First-principles data

We ran PBEsol+DMFT on Zn on the Co site in CsCl-type CoSi (3.12% Zn) and found that its largest lasting moment of a d shell in the paramagnet is 0.268 μB and its largest instantaneous moment of a d shell is 1.317 μB.